DFT results

HSE06-D3(BJ)//r²SCAN+rVV10 predicts that HfCl4 adsorbed on a full inhibitor layer of butyl(dimethylamino)dimethylsilane (bound by SiMe2(nBu)(NMe2) + H* → SiC6H15* + C2H7N; 2.5 per nm²) on a-HfO2 slab with 6.7 surface OH per nm² (in-plane cell area 1.19 nm²) (remark: not checked against measurements; one patch of a glass that a learned potential made) has an adsorption energy of the intact molecule, negative when bound of -0.63 eV.